Calculated properties

MoTiSe₄ (#12) by r2SCAN+rVV10 → formation energy from the elements -0.87 eV per atom
BSe (P63/mmc) by DFT-r2SCAN (remark: doubtful: it includes the strain energy of another functional's geometry) → energy per atom referenced to the R-3m structure 1311 meV atom⁻¹
Li₂GaMnSe₄ (#10), AFM stacking of FM (010) layers by DFT (LDA) → computed bandgap 0.00 eV
Cd₅Zn₃Se₆Te₂ (#160) by Stillinger-Weber (force field) → c44 22.88 GPa, Poisson's ratio νH in the Hill approximation 0.297, speed of sound (longitudinal, polycrystalline) 3.991 km s⁻¹, isotropic aggregate VS 2.145 km s⁻¹, ΘD (elastic) 237.6 K
Mg2CoAl (P63/mmc), on the lattice of Mg2PtAl by DFT-r2SCAN → density of states within about 0.2 eV of the Fermi energy 0.817 states/eV per atom, Voigt–Reuss–Hill shear modulus 31.35 GPa, Hill-averaged Young's modulus 79.75 GPa, c11 106.7 GPa, c12 50.86 GPa, c13 36.03 GPa
CoAu₅In₂Bi₂ (#156), at 0.5 GPa by DFT-r2SCAN (remark: doubtful) → density of states within about 0.2 eV of the Fermi energy 0.420 states/eV per atom
Ta₃Co₅ (#65) by DFT-PBEsol → atomic volume 12.7 A^3/atom
BaSrInSbO₆ (#216) by DFT-HSE06 (remark: doubtful: it includes the strain energy of another functional's geometry) → formation energy from the elements -2.23 eV per atom
C₆Br₆ (#14), (100) plane strained biaxially by -1.5% by N12 → me* 0.66 mₑ
NiC₂N₂SeS (#8), parallel magnetic moments by rev-vdW-DF2 → largest local spin magnetic moment μ_spin 1.251 μB
Hf3FeRh2 (P4/mmm) by DFT-r2SCAN → net spin moment 0.22 μB/atom
Pt4P2O9 (Pnma) by DFT-PBEsol → atomic volume 12.4 A^3/atom